Computed values

r2SCAN predicts that interstitial O near the SiO₂/Si(111) interface (9.0 Å into the Si from interface 2, bonded to 2 Si at charge 0, Fermi level at the VBM of Si, against O2 molecules) (remark: one site in one model; not checked against measurements) has a formation energy, charge state 0 of -2.79 eV.
PBEsol predicts that a Pt interstitial defect (Ptᵢ) in InP (indium monophosphide) (at the global minimum of its migration energy profile) (remark: the same calculation in r2SCAN missed its lab check) has a lowest eigenvalue of the elastic dipole tensor in charge state 0 (positive for lattice expansion) of 4.6 eV, a middle principal value of the elastic dipole tensor Pij at q = 0 (positive = expands the crystal) of 4.6 eV and a P1 in the 0 charge state (elastic dipole principal values ordered P1 ≥ P2 ≥ P3, positive for dilatation of the crystal) of 6.4 eV.
r²SCAN + Landauer transport predicts that bcc Mo asymmetric Σ75 (3 4̄ 0)/(2 1̄1 10) GB, 52.2° misorientation, with interstitial F (site no. 92 of 129 in order of increasing energy from a machine-learning potential, 0.67 solutes per nm²) (remark: this method missed its lab check on pure metals' clean boundaries) has a segregation-induced change in GB specific resistance of 0.076 fΩ m², a resistance-area product of 1.02 fΩ m², an average electron reflection coefficient, incident from the (3 4̄ 0) grain of 54.9 %, an average electron reflection coefficient, incident from the (2 1̄1 10) grain of 54.2 % and a G/A (Landauer) of 0.5349 ×10¹⁵ S/m².
r²SCAN+rVV10 gives the ligand transfer F* + SOCl2 → Cl* + SOFCl, which hands Cl to a top Li atom (originally bonded to 5 F) on LiF(100) (1.18 nm² cell) (remark: this method missed its lab check on barriers; a lower path may exist) a ΔE‡ relative to the adsorbed state of 1.16 eV, an energy of the TS referenced to the separated reactants of 0.72 eV, an Ea,rev (from the adsorbed products) of 0.94 eV and an overall activation energy with desorption included, taken as the largest climb from any state to a later one of 1.16 eV.